Calculations on a calcium-on-strontium substitution (Ca_Sr) in Aurivillius-phase SBT (space group #36) with HSE06 yield a distance between Ca and its nearest neighbor O in the 0 charge state of 2.46 Å and an off-center distance of the Ca dopant, charge state 0 of 0.11 Å.

With r2SCAN, we obtain for Ca on Ga's site in α-Ga2O3 (space group R-3c) a distance between Ca and its nearest neighbor O in the +1 charge state of 2.13 Å, an off-center distance of the Ca dopant, charge state +1 of 0.12 Å, a distance between Ca and its nearest neighbor O in the 0 charge state of 2.13 Å, an off-center distance of the Ca dopant, charge state 0 of 0.23 Å, a distance between Ca and its nearest neighbor O in the -1 charge state of 2.14 Å and an off-center distance of the Ca dopant, charge state -1 of 0.15 Å.

With HSE06, we obtain for Ca on Nb's site in ferroelectric LiNbO3 (space group R3c) (remark: this charge state isn't settled) a distance between Ca and its nearest neighbor O in the +3 charge state of 2.17 Å, an off-center distance of the Ca dopant, charge state +3 of 0.26 Å, a distance between Ca and its nearest neighbor O in the +1 charge state of 2.20 Å, an off-center distance of the Ca dopant, charge state +1 of 0.17 Å, a distance between Ca and its nearest neighbor O in the -3 charge state of 2.19 Å and an off-center distance of the Ca dopant, charge state -3 of 0.04 Å.

With DD-RSH-CAM, we obtain for a calcium-on-yttrium substitution (Ca_Y) in YAG (yttrium aluminum garnet) (space group #230) a distance between Ca and its nearest neighbor O in the +3 charge state of 2.19 Å, an off-center distance of the Ca dopant, charge state +3 of 0.46 Å, a distance between Ca and its nearest neighbor O in the +1 charge state of 2.32 Å, an off-center distance of the Ca dopant, charge state +1 of 0.22 Å, a distance between Ca and its nearest neighbor O in the 0 charge state of 2.27 Å and an off-center distance of the Ca dopant, charge state 0 of 0.11 Å.